Simulation summary

Crystal & Space group & Case & Theory & Remark & Substitution energy [eV] \\
\hline
FeO$_{3}$Sb & #161 & Sn incorporated on the Sb sublattice (SnSb), 1 of 6 replaced & r²SCAN & doubtful: it includes the strain energy of another functional's geometry & 0.44 \\
K2Na3Br5 & I4/mmm & Rb substituting for K, 1 in 10 & r2SCAN+D4 & doubtful: it includes the strain energy of another functional's geometry & 0.17 \\